Relaxed structures from a DFT study of Mn at the (20-21)[1-210] symmetric tilt grain boundary in hcp Ru

They can include metastable forms and reference structures, such as a clean host or a free molecule. Learned potentials proposed many of the starting structures, and made any amorphous part.

A periodic cell (MnRu131, net moment 1.9 μB), relaxed in r2SCAN with the first 18 atoms held:
132
Lattice="8.1123 0 0 -4.0562 8.8405 0 0 0 25.0707" pbc="T T T"
Ru 1.352 1.648 0
Ru 4.056 1.648 0
Ru 6.76 1.648 0
Ru -1.352 8.221 0
Ru 1.352 8.221 0
Ru 4.056 8.221 0
Ru -1.352 4.112 1.175
Ru 1.352 4.112 1.175
Ru 4.056 4.112 1.175
Ru -2.704 6.351 1.331
Ru 0 6.351 1.331
Ru 2.704 6.351 1.331
Ru -2.704 6.351 23.74
Ru 0 6.351 23.74
Ru 2.704 6.351 23.74
Ru -1.352 4.112 23.895
Ru 1.352 4.112 23.895
Ru 4.056 4.112 23.895
Ru 1.349 0.002 2.206
Ru 4.053 0.002 2.205
Ru 6.758 0.002 2.206
Ru 0 2.246 2.367
Ru 2.703 2.246 2.368
Ru 5.408 2.246 2.368
Ru -0.001 4.712 3.389
Ru 2.703 4.712 3.39
Ru 5.406 4.713 3.39
Ru -1.353 6.992 3.521
Ru 1.351 6.992 3.521
Ru 4.056 6.992 3.521
Ru -0.003 0.612 4.484
Ru 2.702 0.611 4.485
Ru 5.404 0.612 4.484
Ru 1.354 2.861 4.662
Ru 4.056 2.863 4.664
Ru 6.759 2.861 4.662
Ru -1.357 5.35 5.618
Ru 1.348 5.35 5.618
Ru 4.052 5.349 5.619
Ru -2.704 7.609 5.806
Ru 0 7.606 5.808
Ru 2.704 7.609 5.806
Ru 1.348 1.226 6.732
Ru 4.052 1.226 6.734
Ru 6.756 1.226 6.733
Ru 0 3.486 6.919
Ru 2.702 3.487 6.925
Ru 5.411 3.488 6.924
Ru -2.707 5.976 7.877
Ru -0.003 5.97 7.881
Ru 2.7 5.976 7.876
Ru -1.351 8.225 8.059
Ru 1.35 8.225 8.059
Ru 4.056 8.223 8.056
Ru -0.004 1.85 9.015
Ru 2.702 1.843 9.022
Ru 5.403 1.843 9.022
Ru -1.351 4.121 9.142
Ru 1.348 4.121 9.141
Ru 4.054 4.121 9.151
Ru -1.355 6.589 10.18
Ru 1.348 6.588 10.18
Ru 4.052 6.598 10.165
Ru -2.705 8.834 10.331
Ru -0.001 8.822 10.341
Ru 2.703 8.833 10.331
Ru 1.338 2.48 11.21
Ru 4.051 2.478 11.205
Ru 6.763 2.479 11.21
Mn -0.003 4.706 11.332
Ru 2.713 4.723 11.358
Ru 5.394 4.724 11.357
Ru -0.001 0.614 12.537
Ru 2.701 0.618 12.538
Ru 5.408 0.618 12.539
Ru -2.708 7.189 12.531
Ru -0.004 7.173 12.532
Ru 2.7 7.19 12.531
Ru 0 4.732 13.696
Ru 2.709 4.724 13.705
Ru 5.403 4.724 13.705
Ru 1.346 2.485 13.865
Ru 4.053 2.483 13.866
Ru 6.76 2.485 13.865
Ru -2.704 8.831 14.741
Ru 0 8.834 14.736
Ru 2.703 8.831 14.741
Ru -1.353 6.591 14.895
Ru 1.35 6.591 14.895
Ru 4.055 6.587 14.903
Ru -1.355 4.127 15.912
Ru 1.353 4.127 15.912
Ru 4.056 4.124 15.924
Ru -0.001 1.845 16.052
Ru 2.703 1.847 16.053
Ru 5.407 1.847 16.053
Ru -1.353 8.225 17.014
Ru 1.351 8.225 17.014
Ru 4.056 8.226 17.016
Ru -2.705 5.976 17.193
Ru -0.002 5.973 17.191
Ru 2.702 5.976 17.193
Ru 2.703 3.488 18.149
Ru 5.411 3.488 18.149
Ru 0.001 3.486 18.15
Ru 1.35 1.228 18.337
Ru 4.054 1.227 18.337
Ru 6.758 1.228 18.337
Ru -2.703 7.61 19.265
Ru 0.001 7.61 19.265
Ru 2.704 7.61 19.265
Ru -1.354 5.351 19.451
Ru 1.349 5.351 19.451
Ru 4.053 5.351 19.451
Ru 1.352 2.863 20.408
Ru 4.056 2.862 20.409
Ru 6.761 2.862 20.408
Ru -0.001 0.611 20.587
Ru 2.703 0.612 20.587
Ru 5.407 0.612 20.587
Ru -1.353 6.993 21.551
Ru 1.351 6.993 21.551
Ru 4.055 6.993 21.55
Ru -0.001 4.713 21.681
Ru 2.703 4.713 21.681
Ru 5.407 4.713 21.68
Ru -0.001 2.247 22.702
Ru 2.703 2.248 22.701
Ru 5.408 2.247 22.701
Ru 1.35 0.003 22.865
Ru 4.054 0.003 22.865
Ru 6.758 0.003 22.865

A periodic cell (MnRu131, net moment 2 μB), relaxed in r2SCAN with the first 18 atoms held:
132
Lattice="8.1123 0 0 -4.0562 8.8405 0 0 0 25.0707" pbc="T T T"
Ru 1.352 1.648 0
Ru 4.056 1.648 0
Ru 6.76 1.648 0
Ru -1.352 8.221 0
Ru 1.352 8.221 0
Ru 4.056 8.221 0
Ru -1.352 4.112 1.175
Ru 1.352 4.112 1.175
Ru 4.056 4.112 1.175
Ru -2.704 6.351 1.331
Ru 0 6.351 1.331
Ru 2.704 6.351 1.331
Ru -2.704 6.351 23.74
Ru 0 6.351 23.74
Ru 2.704 6.351 23.74
Ru -1.352 4.112 23.895
Ru 1.352 4.112 23.895
Ru 4.056 4.112 23.895
Ru 1.349 0.002 2.206
Ru 4.054 0.002 2.207
Ru 6.757 0.002 2.206
Ru -0.001 2.246 2.366
Ru 2.705 2.246 2.366
Ru 5.408 2.246 2.37
Ru -0.001 4.712 3.388
Ru 2.703 4.712 3.388
Ru 5.407 4.71 3.389
Ru -1.353 6.991 3.519
Ru 1.351 6.989 3.522
Ru 4.056 6.991 3.52
Ru -0.002 0.61 4.482
Ru 2.7 0.61 4.482
Ru 5.405 0.607 4.484
Ru 1.352 2.861 4.662
Ru 4.054 2.863 4.666
Ru 6.763 2.863 4.666
Ru -1.356 5.349 5.619
Ru 1.348 5.345 5.623
Ru 4.052 5.349 5.618
Ru -2.704 7.604 5.806
Ru 0.001 7.608 5.803
Ru 2.704 7.608 5.803
Ru 1.348 1.229 6.731
Ru 4.052 1.222 6.731
Ru 6.757 1.222 6.732
Ru 0.002 3.483 6.916
Ru 2.703 3.483 6.915
Ru 5.409 3.477 6.922
Ru -2.708 5.978 7.873
Ru 0.001 5.978 7.879
Ru 2.695 5.977 7.88
Ru -1.354 8.221 8.055
Ru 1.351 8.212 8.06
Ru 4.057 8.221 8.055
Ru -0.005 1.825 9.022
Ru 2.702 1.825 9.021
Ru 5.405 1.841 9.015
Ru -1.365 4.122 9.147
Mn 1.351 4.106 9.114
Ru 4.066 4.122 9.147
Ru -1.352 6.58 10.171
Ru 1.348 6.602 10.162
Ru 4.05 6.58 10.171
Ru -2.706 8.836 10.33
Ru -0.004 8.832 10.334
Ru 2.706 8.832 10.333
Ru 1.347 2.492 11.192
Ru 4.05 2.483 11.201
Ru 6.755 2.484 11.201
Ru 0.021 4.708 11.345
Ru 2.679 4.709 11.343
Ru 5.406 4.724 11.366
Ru 0 0.617 12.536
Ru 2.7 0.617 12.536
Ru 5.406 0.618 12.536
Ru -2.709 7.189 12.535
Ru -0.006 7.196 12.531
Ru 2.701 7.196 12.531
Ru -0.007 4.735 13.701
Ru 2.709 4.735 13.7
Ru 5.407 4.731 13.715
Ru 1.348 2.49 13.858
Ru 4.051 2.49 13.861
Ru 6.758 2.49 13.861
Ru 4.056 0 14.739
Ru 6.759 -0.001 14.74
Ru -2.705 8.838 14.738
Ru -1.354 6.597 14.904
Ru 1.35 6.596 14.897
Ru 4.055 6.596 14.904
Ru -1.353 4.127 15.921
Ru 1.351 4.131 15.905
Ru 4.054 4.127 15.921
Ru 5.406 1.849 16.049
Ru -0.002 1.849 16.053
Ru 2.702 1.849 16.053
Ru -1.353 8.229 17.018
Ru 1.351 8.229 17.015
Ru 4.055 8.229 17.017
Ru -2.707 5.979 17.193
Ru -0.001 5.978 17.193
Ru 2.7 5.978 17.193
Ru 5.409 3.49 18.149
Ru 0.001 3.49 18.151
Ru 2.704 3.49 18.151
Ru 1.349 1.231 18.338
Ru 4.053 1.231 18.337
Ru 6.758 1.23 18.337
Ru -2.704 7.612 19.265
Ru 0.001 7.612 19.265
Ru 2.704 7.612 19.265
Ru -1.355 5.353 19.451
Ru 1.349 5.352 19.452
Ru 4.053 5.353 19.452
Ru 1.352 2.864 20.408
Ru 4.056 2.864 20.408
Ru 6.761 2.864 20.408
Ru -0.002 0.614 20.587
Ru 2.703 0.613 20.587
Ru 5.407 0.614 20.587
Ru -1.353 6.994 21.551
Ru 1.351 6.995 21.551
Ru 4.055 6.994 21.551
Ru -0.001 4.714 21.681
Ru 2.703 4.714 21.681
Ru 5.407 4.714 21.681
Ru -0.001 2.248 22.702
Ru 2.703 2.248 22.702
Ru 5.407 2.248 22.702
Ru 1.35 0.003 22.865
Ru 4.054 0.003 22.865
Ru 6.758 0.003 22.865

A periodic cell (MnRu131, net moment 2.2 μB), relaxed in r2SCAN with the first 18 atoms held:
132
Lattice="8.1123 0 0 -4.0562 8.8405 0 0 0 25.0707" pbc="T T T"
Ru 1.352 1.648 0
Ru 4.056 1.648 0
Ru 6.76 1.648 0
Ru -1.352 8.221 0
Ru 1.352 8.221 0
Ru 4.056 8.221 0
Ru -1.352 4.112 1.175
Ru 1.352 4.112 1.175
Ru 4.056 4.112 1.175
Ru -2.704 6.351 1.331
Ru 0 6.351 1.331
Ru 2.704 6.351 1.331
Ru -2.704 6.351 23.74
Ru 0 6.351 23.74
Ru 2.704 6.351 23.74
Ru -1.352 4.112 23.895
Ru 1.352 4.112 23.895
Ru 4.056 4.112 23.895
Ru 1.348 0.003 2.206
Ru 4.053 0.004 2.205
Ru 6.758 0.003 2.206
Ru 0 2.248 2.368
Ru 2.704 2.248 2.368
Ru 5.408 2.248 2.367
Ru -0.001 4.715 3.389
Ru 2.703 4.715 3.39
Ru 5.406 4.715 3.389
Ru -1.353 6.995 3.519
Ru 1.352 6.995 3.519
Ru 4.056 6.995 3.524
Ru -0.003 0.613 4.484
Ru 2.701 0.614 4.482
Ru 5.405 0.615 4.482
Ru 1.352 2.865 4.659
Ru 4.056 2.864 4.663
Ru 6.76 2.865 4.659
Ru -1.355 5.354 5.617
Ru 1.347 5.355 5.616
Ru 4.053 5.353 5.62
Ru -2.701 7.616 5.809
Ru 0 7.614 5.806
Ru 2.702 7.616 5.809
Ru 1.347 1.235 6.73
Ru 4.052 1.229 6.735
Ru 6.757 1.235 6.73
Ru 0.001 3.49 6.92
Ru 2.704 3.493 6.915
Ru 5.409 3.493 6.915
Ru -2.707 5.976 7.876
Ru -0.003 5.985 7.879
Ru 2.7 5.976 7.876
Ru -1.35 8.232 8.055
Ru 1.35 8.232 8.055
Ru 4.056 8.222 8.057
Ru -0.004 1.858 9.011
Ru 2.7 1.863 9.016
Ru 5.406 1.863 9.017
Ru -1.354 4.129 9.15
Ru 4.054 4.116 9.149
Ru 1.35 4.129 9.15
Ru -1.351 6.582 10.181
Ru 1.346 6.581 10.181
Ru 4.053 6.582 10.167
Ru -2.726 8.835 10.329
Mn 0 8.827 10.319
Ru 2.725 8.834 10.329
Ru 1.346 2.479 11.203
Ru 4.051 2.478 11.199
Ru 6.755 2.479 11.203
Ru -0.002 4.724 11.365
Ru 2.704 4.726 11.363
Ru 5.404 4.726 11.362
Ru -0.002 0.612 12.538
Ru 2.705 0.604 12.521
Ru 5.403 0.604 12.521
Ru -2.707 7.186 12.531
Ru -0.005 7.163 12.54
Ru 2.698 7.186 12.531
Ru -0.001 4.71 13.722
Ru 2.701 4.718 13.711
Ru 5.409 4.718 13.711
Ru 1.354 2.475 13.863
Ru 4.053 2.47 13.86
Ru 6.752 2.475 13.864
Ru -2.701 8.825 14.737
Ru -0.001 8.822 14.73
Ru 2.7 8.825 14.736
Ru -1.354 6.581 14.909
Ru 1.35 6.581 14.909
Ru 4.054 6.583 14.9
Ru -1.355 4.114 15.925
Ru 1.352 4.114 15.925
Ru 4.055 4.114 15.919
Ru -0.002 1.835 16.05
Ru 2.703 1.835 16.052
Ru 5.406 1.835 16.052
Ru -1.353 8.218 17.017
Ru 1.35 8.218 17.017
Ru 4.055 8.219 17.012
Ru -2.707 5.968 17.194
Ru -0.003 5.968 17.195
Ru 2.702 5.968 17.194
Ru 0 3.48 18.151
Ru 2.706 3.481 18.152
Ru 5.408 3.481 18.152
Ru 1.349 1.222 18.337
Ru 4.053 1.221 18.338
Ru 6.757 1.222 18.338
Ru -2.703 7.605 19.265
Ru 0 7.604 19.266
Ru 2.704 7.605 19.265
Ru -1.355 5.345 19.453
Ru 1.349 5.345 19.453
Ru 4.053 5.346 19.453
Ru 1.352 2.858 20.41
Ru 4.056 2.857 20.41
Ru 6.76 2.858 20.41
Ru -0.002 0.607 20.587
Ru 2.702 0.608 20.588
Ru 5.407 0.608 20.587
Ru -1.354 6.99 21.551
Ru 1.351 6.99 21.551
Ru 4.055 6.99 21.552
Ru -0.001 4.71 21.681
Ru 2.703 4.71 21.681
Ru 5.407 4.71 21.681
Ru -0.001 2.246 22.703
Ru 2.703 2.245 22.703
Ru 5.407 2.245 22.703
Ru 1.35 0.001 22.865
Ru 4.054 0.001 22.865
Ru 6.758 0.001 22.865

A periodic cell (MnRu131, net moment 2.4 μB), relaxed in r2SCAN with the first 18 atoms held:
132
Lattice="8.1123 0 0 -4.0562 8.8405 0 0 0 25.0707" pbc="T T T"
Ru 1.352 1.648 0
Ru 4.056 1.648 0
Ru 6.76 1.648 0
Ru -1.352 8.221 0
Ru 1.352 8.221 0
Ru 4.056 8.221 0
Ru -1.352 4.112 1.175
Ru 1.352 4.112 1.175
Ru 4.056 4.112 1.175
Ru -2.704 6.351 1.331
Ru 0 6.351 1.331
Ru 2.704 6.351 1.331
Ru -2.704 6.351 23.74
Ru 0 6.351 23.74
Ru 2.704 6.351 23.74
Ru -1.352 4.112 23.895
Ru 1.352 4.112 23.895
Ru 4.056 4.112 23.895
Ru 1.349 0.003 2.205
Ru 4.052 0.004 2.206
Ru 6.759 0.004 2.206
Ru 0 2.248 2.366
Ru 2.703 2.248 2.366
Ru 5.408 2.248 2.369
Ru -0.002 4.714 3.387
Ru 2.703 4.714 3.387
Ru 5.407 4.712 3.387
Ru -1.353 6.995 3.518
Ru 1.351 6.995 3.521
Ru 4.056 6.995 3.518
Ru -0.004 0.614 4.48
Ru 2.702 0.614 4.48
Ru 5.405 0.616 4.483
Ru 1.352 2.866 4.66
Ru 4.057 2.864 4.663
Ru 6.759 2.864 4.663
Ru -1.356 5.354 5.615
Ru 1.348 5.355 5.616
Ru 4.052 5.355 5.615
Ru -2.704 7.612 5.804
Ru 0.001 7.617 5.803
Ru 2.704 7.616 5.804
Ru 1.348 1.232 6.735
Ru 4.044 1.236 6.739
Ru 6.764 1.236 6.739
Ru 0.002 3.493 6.915
Ru 2.702 3.493 6.915
Ru 5.408 3.496 6.915
Ru -2.707 5.974 7.877
Ru -0.002 5.983 7.87
Ru 2.7 5.984 7.871
Ru -1.354 8.223 8.055
Ru 1.352 8.228 8.053
Ru 4.057 8.223 8.055
Ru -0.012 1.847 8.996
Ru 2.71 1.848 8.995
Ru 5.404 1.846 9.021
Ru -1.346 4.122 9.15
Ru 4.047 4.122 9.15
Ru 1.35 4.136 9.162
Ru -1.359 6.601 10.161
Ru 1.349 6.598 10.161
Ru 4.057 6.601 10.161
Ru 1.351 0.001 10.339
Ru 4.05 0.008 10.331
Ru 6.764 0.008 10.331
Ru 4.045 2.49 11.204
Ru 6.76 2.491 11.205
Mn 1.345 2.505 11.26
Ru 5.407 4.735 11.346
Ru -0.015 4.764 11.34
Ru 2.715 4.764 11.34
Ru -0.017 0.609 12.539
Ru 2.719 0.609 12.539
Ru 5.406 0.614 12.535
Ru -2.708 7.195 12.53
Ru -0.003 7.188 12.544
Ru 2.699 7.189 12.545
Ru 0.002 4.709 13.704
Ru 2.701 4.709 13.703
Ru 5.408 4.712 13.703
Ru 1.348 2.469 13.885
Ru 4.05 2.472 13.868
Ru 6.76 2.473 13.868
Ru -2.705 8.819 14.739
Ru 0.001 8.822 14.744
Ru 2.702 8.822 14.744
Ru -1.353 6.577 14.899
Ru 1.351 6.577 14.901
Ru 4.054 6.576 14.899
Ru -1.353 4.119 15.922
Ru 1.351 4.119 15.928
Ru 4.055 4.118 15.922
Ru -0.001 1.836 16.058
Ru 2.702 1.836 16.058
Ru 5.407 1.837 16.054
Ru -1.353 8.216 17.017
Ru 1.351 8.217 17.017
Ru 4.055 8.216 17.016
Ru -2.707 5.967 17.195
Ru -0.003 5.966 17.197
Ru 2.702 5.966 17.196
Ru 0 3.48 18.153
Ru 2.705 3.48 18.153
Ru 5.409 3.479 18.152
Ru 1.349 1.22 18.339
Ru 4.053 1.22 18.34
Ru 6.758 1.22 18.341
Ru -2.704 7.604 19.267
Ru 0 7.604 19.267
Ru 2.705 7.604 19.268
Ru -1.355 5.345 19.454
Ru 1.349 5.345 19.453
Ru 4.053 5.345 19.454
Ru 1.352 2.857 20.409
Ru 4.057 2.857 20.411
Ru 6.76 2.857 20.411
Ru -0.002 0.607 20.588
Ru 2.703 0.607 20.588
Ru 5.407 0.607 20.589
Ru -1.353 6.99 21.552
Ru 1.351 6.989 21.553
Ru 4.055 6.99 21.552
Ru -0.001 4.71 21.682
Ru 2.704 4.71 21.682
Ru 5.407 4.71 21.682
Ru -0.001 2.245 22.704
Ru 2.703 2.245 22.704
Ru 5.407 2.245 22.704
Ru 1.35 0.001 22.865
Ru 4.054 0.001 22.865
Ru 6.758 0.001 22.866

A periodic cell (MnRu131, net moment 1.8 μB), relaxed in r2SCAN with the first 18 atoms held:
132
Lattice="8.1123 0 0 -4.0562 8.8405 0 0 0 25.0707" pbc="T T T"
Ru 1.352 1.648 0
Ru 4.056 1.648 0
Ru 6.76 1.648 0
Ru -1.352 8.221 0
Ru 1.352 8.221 0
Ru 4.056 8.221 0
Ru -1.352 4.112 1.175
Ru 1.352 4.112 1.175
Ru 4.056 4.112 1.175
Ru -2.704 6.351 1.331
Ru 0 6.351 1.331
Ru 2.704 6.351 1.331
Ru -2.704 6.351 23.74
Ru 0 6.351 23.74
Ru 2.704 6.351 23.74
Ru -1.352 4.112 23.895
Ru 1.352 4.112 23.895
Ru 4.056 4.112 23.895
Ru 1.349 0.002 2.207
Ru 4.053 0.002 2.206
Ru 6.757 0.002 2.206
Ru 0 2.246 2.368
Ru 2.703 2.246 2.369
Ru 5.408 2.246 2.369
Ru -0.002 4.712 3.39
Ru 2.702 4.712 3.39
Ru 5.406 4.712 3.39
Ru -1.354 6.991 3.522
Ru 1.352 6.992 3.522
Ru 4.055 6.991 3.521
Ru -0.004 0.61 4.484
Ru 2.701 0.611 4.486
Ru 5.404 0.611 4.486
Ru 1.352 2.861 4.663
Ru 4.056 2.861 4.662
Ru 6.76 2.861 4.663
Ru -1.357 5.349 5.62
Ru 1.347 5.349 5.62
Ru 4.051 5.349 5.619
Ru -2.703 7.608 5.807
Ru 0 7.608 5.808
Ru 2.703 7.608 5.807
Ru 1.346 1.226 6.735
Ru 4.051 1.225 6.735
Ru 6.756 1.226 6.735
Ru -0.001 3.485 6.922
Ru 2.703 3.485 6.922
Ru 5.408 3.485 6.921
Ru -2.708 5.973 7.877
Ru -0.004 5.972 7.879
Ru 2.7 5.973 7.878
Ru -1.358 8.223 8.063
Ru 1.356 8.223 8.062
Ru 4.055 8.223 8.063
Ru -0.005 1.841 9.024
Ru 2.696 1.844 9.021
Ru 5.407 1.844 9.021
Ru -1.355 4.12 9.15
Ru 4.053 4.127 9.15
Ru 1.349 4.119 9.15
Ru -1.36 6.585 10.173
Ru 1.351 6.586 10.173
Ru 4.052 6.594 10.18
Ru -2.709 8.831 10.338
Ru -0.002 8.832 10.329
Ru 2.706 8.831 10.338
Ru 1.335 2.477 11.219
Ru 4.049 2.485 11.204
Ru 6.763 2.478 11.218
Ru -0.003 4.718 11.361
Ru 2.698 4.718 11.363
Ru 5.407 4.718 11.363
Mn -0.003 0.596 12.537
Ru 2.769 0.613 12.536
Ru 5.338 0.613 12.536
Ru -2.717 7.196 12.535
Ru -0.004 7.177 12.534
Ru 2.71 7.196 12.535
Ru 0.001 4.722 13.713
Ru 2.702 4.722 13.711
Ru 5.411 4.722 13.711
Ru 1.341 2.479 13.851
Ru 4.054 2.487 13.865
Ru 6.768 2.48 13.85
Ru -2.708 8.833 14.733
Ru 0 8.834 14.741
Ru 2.707 8.834 14.733
Ru -1.356 6.588 14.9
Ru 1.355 6.588 14.899
Ru 4.055 6.597 14.893
Ru -1.352 4.12 15.922
Ru 1.352 4.121 15.921
Ru 4.056 4.128 15.922
Ru -0.001 1.842 16.046
Ru 2.699 1.845 16.049
Ru 5.41 1.845 16.049
Ru -1.358 8.225 17.009
Ru 1.356 8.225 17.009
Ru 4.055 8.225 17.009
Ru -2.706 5.975 17.194
Ru -0.002 5.974 17.192
Ru 2.702 5.975 17.193
Ru 0.001 3.486 18.149
Ru 2.704 3.486 18.15
Ru 5.41 3.486 18.15
Ru 1.349 1.227 18.335
Ru 4.054 1.226 18.335
Ru 6.758 1.227 18.335
Ru -2.703 7.609 19.264
Ru 0.001 7.61 19.263
Ru 2.704 7.609 19.264
Ru 4.054 5.35 19.452
Ru -1.354 5.351 19.451
Ru 1.35 5.35 19.45
Ru 1.353 2.861 20.407
Ru 4.057 2.861 20.409
Ru 6.76 2.861 20.407
Ru -0.001 0.611 20.586
Ru 2.703 0.612 20.585
Ru 5.407 0.611 20.585
Ru -1.354 6.993 21.55
Ru 1.352 6.992 21.55
Ru 4.055 6.993 21.551
Ru -0.001 4.713 21.68
Ru 2.703 4.713 21.68
Ru 5.407 4.713 21.68
Ru -0.001 2.247 22.702
Ru 2.703 2.247 22.702
Ru 5.407 2.247 22.702
Ru 1.35 0.003 22.865
Ru 4.054 0.002 22.865
Ru 6.758 0.003 22.865

A periodic cell (MnRu131, net moment 1.5 μB), relaxed in r2SCAN with the first 18 atoms held:
132
Lattice="8.1123 0 0 -4.0562 8.8405 0 0 0 25.0707" pbc="T T T"
Ru 1.352 1.648 0
Ru 4.056 1.648 0
Ru 6.76 1.648 0
Ru -1.352 8.221 0
Ru 1.352 8.221 0
Ru 4.056 8.221 0
Ru -1.352 4.112 1.175
Ru 1.352 4.112 1.175
Ru 4.056 4.112 1.175
Ru -2.704 6.351 1.331
Ru 0 6.351 1.331
Ru 2.704 6.351 1.331
Ru -2.704 6.351 23.74
Ru 0 6.351 23.74
Ru 2.704 6.351 23.74
Ru -1.352 4.112 23.895
Ru 1.352 4.112 23.895
Ru 4.056 4.112 23.895
Ru 1.35 0.002 2.206
Ru 4.053 0.003 2.207
Ru 6.757 0.002 2.206
Ru 0 2.246 2.366
Ru 2.704 2.246 2.369
Ru 5.408 2.246 2.369
Ru -0.001 4.711 3.388
Ru 2.702 4.712 3.388
Ru 5.407 4.712 3.388
Ru -1.353 6.994 3.521
Ru 1.352 6.993 3.521
Ru 4.055 6.992 3.52
Ru -0.003 0.611 4.485
Ru 2.697 0.614 4.488
Ru 5.409 0.614 4.488
Ru 1.351 2.861 4.661
Ru 4.056 2.863 4.66
Ru 6.761 2.861 4.661
Ru 4.052 5.345 5.618
Ru -1.358 5.353 5.614
Ru 1.35 5.353 5.614
Ru -2.705 7.605 5.806
Ru 0 7.609 5.804
Ru 2.705 7.605 5.806
Ru 1.347 1.229 6.738
Ru 4.052 1.22 6.733
Ru 6.758 1.229 6.738
Ru 0.001 3.502 6.917
Ru 2.702 3.482 6.919
Ru 5.411 3.482 6.919
Ru -2.709 5.972 7.873
Ru -0.003 5.967 7.874
Ru 2.703 5.971 7.874
Ru -1.355 8.223 8.056
Ru 1.354 8.223 8.055
Ru 4.056 8.213 8.067
Mn -0.004 1.842 9.016
Ru 2.711 1.839 9.012
Ru 5.394 1.84 9.012
Ru -1.353 4.13 9.138
Ru 1.349 4.13 9.138
Ru 4.054 4.118 9.15
Ru -1.353 6.583 10.168
Ru 1.346 6.583 10.167
Ru 4.053 6.59 10.166
Ru -2.707 8.819 10.328
Ru -0.001 8.824 10.334
Ru 2.705 8.819 10.327
Ru 1.332 2.477 11.198
Ru 4.05 2.484 11.202
Ru 6.767 2.477 11.199
Ru -0.002 4.714 11.355
Ru 2.697 4.718 11.359
Ru 5.412 4.717 11.36
Ru -0.002 0.61 12.533
Ru 2.701 0.614 12.534
Ru 5.407 0.613 12.534
Ru -2.708 7.184 12.539
Ru -0.005 7.187 12.528
Ru 2.699 7.184 12.539
Ru -0.001 4.726 13.71
Ru 2.703 4.722 13.711
Ru 5.407 4.722 13.711
Ru 1.348 2.483 13.861
Ru 4.052 2.483 13.86
Ru 6.756 2.483 13.861
Ru -2.704 8.833 14.738
Ru -0.001 8.832 14.739
Ru 2.702 8.833 14.738
Ru -1.354 6.589 14.902
Ru 1.35 6.589 14.902
Ru 4.054 6.589 14.897
Ru -1.354 4.123 15.921
Ru 1.351 4.123 15.921
Ru 4.055 4.122 15.924
Ru -0.002 1.845 16.046
Ru 2.702 1.843 16.052
Ru 5.406 1.843 16.052
Ru -1.354 8.224 17.016
Ru 1.351 8.224 17.016
Ru 4.055 8.224 17.014
Ru -2.706 5.974 17.195
Ru -0.003 5.974 17.194
Ru 2.701 5.974 17.195
Ru 0 3.485 18.15
Ru 2.704 3.486 18.151
Ru 5.409 3.486 18.151
Ru 1.349 1.226 18.338
Ru 4.053 1.227 18.337
Ru 6.757 1.226 18.338
Ru -2.704 7.609 19.265
Ru 0 7.609 19.265
Ru 2.705 7.609 19.265
Ru -1.355 5.35 19.452
Ru 1.349 5.349 19.452
Ru 4.053 5.35 19.452
Ru 1.352 2.861 20.409
Ru 4.056 2.861 20.409
Ru 6.76 2.861 20.409
Ru -0.001 0.611 20.587
Ru 2.702 0.611 20.587
Ru 5.407 0.611 20.587
Ru -1.353 6.993 21.551
Ru 1.351 6.993 21.552
Ru 4.055 6.992 21.551
Ru -0.001 4.713 21.681
Ru 2.703 4.713 21.681
Ru 5.408 4.713 21.681
Ru -0.001 2.247 22.703
Ru 2.703 2.247 22.702
Ru 5.407 2.247 22.702
Ru 1.35 0.003 22.866
Ru 4.054 0.003 22.865
Ru 6.758 0.003 22.866
